Calculated properties

When BaPtH6 (space group R-3m) is calculated with r²SCAN shifted to the HSE06 gap, the energy at which direct absorption first reaches 1 per micrometre is 4.16 eV, the calculated absorption onset relative to the band gap is 0.24 eV, the energy at which direct absorption first reaches 10 per micrometre is 4.25 eV, the direct contribution to the absorption coefficient at 589 nm is 0.00 per μm and the maximum theoretical PV efficiency for a 0.5-micrometer-thick absorber (direct absorption only) is 0.0 %.

When Ga<sub>2</sub>(SeO<sub>3</sub>)<sub>3</sub> (gallium selenite) (space group No. 176) is calculated with r²SCAN shifted to the HSE06 gap, the energy at which direct absorption first reaches 1 per micrometre is 5.76 eV, the calculated absorption onset relative to the band gap is 0.09 eV, the energy at which direct absorption first reaches 10 per micrometre is 6.20 eV, the direct contribution to the absorption coefficient at 589 nm is 0.00 per μm and the maximum theoretical PV efficiency for a 0.5-micrometer-thick absorber (direct absorption only) is 0.0 %.

We ran r²SCAN+rVV10 shifted to the HSE06 gap on Y(OH)<sub>2</sub>Cl (space group No. 11) and found that its energy at which direct absorption first reaches 1 per micrometre is 7.06 eV, its calculated absorption onset relative to the band gap is 0.86 eV, its energy at which direct absorption first reaches 10 per micrometre is 7.28 eV, its direct contribution to the absorption coefficient at 589 nm is 0.00 per μm and its maximum theoretical PV efficiency for a 0.5-micrometer-thick absorber (direct absorption only) is 0.0 %.

We ran r²SCAN+U shifted to the HSE06 gap on Na<sub>2</sub>Ce<sub>2</sub>TiSiO<sub>6</sub>(CO<sub>3</sub>)<sub>2</sub> (space group No. 2) and found that its energy at which direct absorption first reaches 1 per micrometre is 3.33 eV, its calculated absorption onset relative to the band gap is 0.16 eV, its energy at which direct absorption first reaches 10 per micrometre is 5.87 eV, its direct contribution to the absorption coefficient at 589 nm is 0.00 per μm and its maximum theoretical PV efficiency for a 0.5-micrometer-thick absorber (direct absorption only) is 1.4 %.

We ran r²SCAN shifted to the HSE06 gap on AlTaO<sub>4</sub> (aluminum tantalate) (space group No. 109) and found that its energy at which direct absorption first reaches 1 per micrometre is 5.12 eV, its calculated absorption onset relative to the band gap is 0.81 eV, its energy at which direct absorption first reaches 10 per micrometre is 5.63 eV, its direct contribution to the absorption coefficient at 589 nm is 0.00 per μm and its maximum theoretical PV efficiency for a 0.5-micrometer-thick absorber (direct absorption only) is 0.0 %.

When LiAt (lithium astatide) (space group No. 186) is calculated with r²SCAN shifted to the HSE06 gap with spin–orbit coupling, the energy at which direct absorption first reaches 1 per micrometre is 3.23 eV, the calculated absorption onset relative to the band gap is 0.02 eV, the energy at which direct absorption first reaches 10 per micrometre is 4.44 eV, the direct contribution to the absorption coefficient at 589 nm is 0.00 per μm and the maximum theoretical PV efficiency for a 0.5-micrometer-thick absorber (direct absorption only) is 2.5 %.

When YBiO<sub>2</sub>I<sub>2</sub> (space group No. 99) is calculated with r²SCAN+rVV10 shifted to the HSE06 gap, the energy at which direct absorption first reaches 1 per micrometre is 3.14 eV, the calculated absorption onset relative to the band gap is 0.49 eV, the energy at which direct absorption first reaches 10 per micrometre is 4.11 eV, the direct contribution to the absorption coefficient at 589 nm is 0.00 per μm and the maximum theoretical PV efficiency for a 0.5-micrometer-thick absorber (direct absorption only) is 2.6 %.

When Rb<sub>2</sub>Li<sub>2</sub>PbO<sub>4</sub> (space group No. 12) is calculated with r²SCAN shifted to the HSE06 gap, the energy at which direct absorption first reaches 1 per micrometre is 3.27 eV, the calculated absorption onset relative to the band gap is 0.28 eV, the energy at which direct absorption first reaches 10 per micrometre is 3.72 eV, the direct contribution to the absorption coefficient at 589 nm is 0.00 per μm and the maximum theoretical PV efficiency for a 0.5-micrometer-thick absorber (direct absorption only) is 2.3 %.

When Na5InBr6 (space group C2/m) is calculated with r²SCAN+rVV10 shifted to the HSE06 gap, the energy at which direct absorption first reaches 1 per micrometre is 3.92 eV, the calculated absorption onset relative to the band gap is 0.04 eV, the energy at which direct absorption first reaches 10 per micrometre is 4.29 eV, the direct contribution to the absorption coefficient at 589 nm is 0.00 per μm and the maximum theoretical PV efficiency for a 0.5-micrometer-thick absorber (direct absorption only) is 0.1 %.

We ran r²SCAN shifted to the HSE06 gap on SrCd<sub>2</sub>F<sub>6</sub> (space group No. 162) and found that its energy at which direct absorption first reaches 1 per micrometre is 6.84 eV, its calculated absorption onset relative to the band gap is 0.68 eV, its energy at which direct absorption first reaches 10 per micrometre is 7.53 eV, its direct contribution to the absorption coefficient at 589 nm is 0.00 per μm and its maximum theoretical PV efficiency for a 0.5-micrometer-thick absorber (direct absorption only) is 0.0 %.

When Cs<sub>4</sub>GeCl<sub>6</sub> (space group No. 167) is calculated with r²SCAN+rVV10 shifted to the HSE06 gap, the energy at which direct absorption first reaches 1 per micrometre is 4.79 eV, the calculated absorption onset relative to the band gap is 0.05 eV, the energy at which direct absorption first reaches 10 per micrometre is 5.01 eV, the direct contribution to the absorption coefficient at 589 nm is 0.00 per μm and the maximum theoretical PV efficiency for a 0.5-micrometer-thick absorber (direct absorption only) is 0.0 %.

When BaTmF<sub>5</sub> (space group No. 15) is calculated with r²SCAN shifted to the HSE06 gap (remark: 4f levels left out), the energy at which direct absorption first reaches 1 per micrometre is 9.78 eV, the calculated absorption onset relative to the band gap is 0.13 eV, the energy at which direct absorption first reaches 10 per micrometre is 10.19 eV, the direct contribution to the absorption coefficient at 589 nm is 0.00 per μm and the maximum theoretical PV efficiency for a 0.5-micrometer-thick absorber (direct absorption only) is 0.0 %.

When CsAgP<sub>2</sub>O<sub>6</sub> (space group No. 14) is calculated with r²SCAN shifted to the HSE06 gap, the energy at which direct absorption first reaches 1 per micrometre is 5.82 eV, the calculated absorption onset relative to the band gap is 1.05 eV, the energy at which direct absorption first reaches 10 per micrometre is 7.94 eV, the direct contribution to the absorption coefficient at 589 nm is 0.00 per μm and the maximum theoretical PV efficiency for a 0.5-micrometer-thick absorber (direct absorption only) is 0.0 %.

We ran r²SCAN+rVV10 shifted to the HSE06 gap on Rb<sub>2</sub>TaOCl<sub>5</sub> (space group No. 107) and found that its energy at which direct absorption first reaches 1 per micrometre is 4.35 eV, its calculated absorption onset relative to the band gap is 0.44 eV, its energy at which direct absorption first reaches 10 per micrometre is 4.78 eV, its direct contribution to the absorption coefficient at 589 nm is 0.00 per μm and its maximum theoretical PV efficiency for a 0.5-micrometer-thick absorber (direct absorption only) is 0.0 %.

We ran r²SCAN shifted to the HSE06 gap on AcAmZr<sub>2</sub>O<sub>7</sub> (space group No. 74) and found that its energy at which direct absorption first reaches 1 per micrometre is 3.36 eV, its calculated absorption onset relative to the band gap is 0.15 eV, its energy at which direct absorption first reaches 10 per micrometre is 3.40 eV, its direct contribution to the absorption coefficient at 589 nm is 0.00 per μm and its maximum theoretical PV efficiency for a 0.5-micrometer-thick absorber (direct absorption only) is 1.4 %.

When double perovskite Ca<sub>2</sub>FeTaO<sub>6</sub> is calculated with r²SCAN+U shifted to the HSE06 gap, the energy at which direct absorption first reaches 1 per micrometre is 3.86 eV, the calculated absorption onset relative to the band gap is 0.17 eV, the energy at which direct absorption first reaches 10 per micrometre is 4.19 eV, the direct contribution to the absorption coefficient at 589 nm is 0.00 per μm and the maximum theoretical PV efficiency for a 0.5-micrometer-thick absorber (direct absorption only) is 0.2 %.

When Na<sub>3</sub>Er<sub>2</sub>TmO<sub>6</sub> (space group No. 12) is calculated with r²SCAN shifted to the HSE06 gap (remark: 4f levels left out), the energy at which direct absorption first reaches 1 per micrometre is 5.89 eV, the calculated absorption onset relative to the band gap is 0.00 eV, the energy at which direct absorption first reaches 10 per micrometre is 6.55 eV, the direct contribution to the absorption coefficient at 589 nm is 0.00 per μm and the maximum theoretical PV efficiency for a 0.5-micrometer-thick absorber (direct absorption only) is 0.0 %.

We ran r²SCAN+rVV10 shifted to the HSE06 gap on CsSrSmCl<sub>6</sub> (space group No. 163) (remark: 4f levels left out) and found that its energy at which direct absorption first reaches 1 per micrometre is 6.82 eV, its calculated absorption onset relative to the band gap is 0.02 eV, its energy at which direct absorption first reaches 10 per micrometre is 6.90 eV, its direct contribution to the absorption coefficient at 589 nm is 0.00 per μm and its maximum theoretical PV efficiency for a 0.5-micrometer-thick absorber (direct absorption only) is 0.0 %.

We ran r²SCAN+rVV10 shifted to the HSE06 gap on In<sub>3</sub>ThCl<sub>7</sub> (space group No. 8) and found that its energy at which direct absorption first reaches 1 per micrometre is 3.63 eV, its calculated absorption onset relative to the band gap is 0.25 eV, its energy at which direct absorption first reaches 10 per micrometre is 3.70 eV, its direct contribution to the absorption coefficient at 589 nm is 0.00 per μm and its maximum theoretical PV efficiency for a 0.5-micrometer-thick absorber (direct absorption only) is 0.7 %.

When CsAsF<sub>4</sub> (cesium tetrafluoroarsenate(III)) (space group No. 4) is calculated with r²SCAN shifted to the HSE06 gap, the energy at which direct absorption first reaches 1 per micrometre is 6.24 eV, the calculated absorption onset relative to the band gap is 0.01 eV, the energy at which direct absorption first reaches 10 per micrometre is 6.27 eV, the direct contribution to the absorption coefficient at 589 nm is 0.00 per μm and the maximum theoretical PV efficiency for a 0.5-micrometer-thick absorber (direct absorption only) is 0.0 %.

When Cs<sub>4</sub>Pm<sub>3</sub>HoS<sub>8</sub> (space group No. 166) is calculated with r²SCAN+rVV10 shifted to the HSE06 gap (remark: 4f levels left out), the energy at which direct absorption first reaches 1 per micrometre is 3.40 eV, the calculated absorption onset relative to the band gap is 0.43 eV, the energy at which direct absorption first reaches 10 per micrometre is 3.59 eV, the direct contribution to the absorption coefficient at 589 nm is 0.00 per μm and the maximum theoretical PV efficiency for a 0.5-micrometer-thick absorber (direct absorption only) is 1.6 %.

When Pb<sub>2</sub>CdSnCl<sub>8</sub> (space group No. 10) is calculated with r²SCAN shifted to the HSE06 gap with spin–orbit coupling, the energy at which direct absorption first reaches 1 per micrometre is 3.41 eV, the calculated absorption onset relative to the band gap is 0.27 eV, the energy at which direct absorption first reaches 10 per micrometre is 3.63 eV, the direct contribution to the absorption coefficient at 589 nm is 0.00 per μm and the maximum theoretical PV efficiency for a 0.5-micrometer-thick absorber (direct absorption only) is 1.5 %.

When Dy<sub>3</sub>CuSiS<sub>7</sub> (space group No. 173) is calculated with r²SCAN shifted to the HSE06 gap (remark: 4f levels left out), the energy at which direct absorption first reaches 1 per micrometre is 3.19 eV, the calculated absorption onset relative to the band gap is 0.47 eV, the energy at which direct absorption first reaches 10 per micrometre is 3.76 eV, the direct contribution to the absorption coefficient at 589 nm is 0.00 per μm and the maximum theoretical PV efficiency for a 0.5-micrometer-thick absorber (direct absorption only) is 2.8 %.

We ran r²SCAN+U+rVV10 shifted to the HSE06 gap on orthorhombic C3H7CoNO7 (space group P2_12_12_1, orthorhombic) and found that its energy at which direct absorption first reaches 1 per micrometre is 4.86 eV, its calculated absorption onset relative to the band gap is 0.06 eV, its energy at which direct absorption first reaches 10 per micrometre is 6.10 eV, its direct contribution to the absorption coefficient at 589 nm is 0.00 per μm and its maximum theoretical PV efficiency for a 0.5-micrometer-thick absorber (direct absorption only) is 0.0 %.